elemental silicon-I, Sb-Si pair (Sb_Si–Si_i), μ_tot(q = +3) = 0 μB, μ_tot(q = +2) = 1 μB, q = +2 in a metastable atomic configuration | r²SCAN + one-dimensional multiphonon theory with HSE06 coupling (remark: the pair isn't bound at some charges; the carrier changes its orbital on the way; such values missed their lab check badly, and real capture can be far faster) | direct NMP hole capture cross section, 300 K, charge state +2 1.8e-19 cm²